First-principles data

compound & symmetry & functional & mean interatomic distance between lutetium and its 7 nearest neighbouring atoms [Å] \\
\hline
monoclinic LuYO₃ & P2/m & r2SCAN & 2.338 \\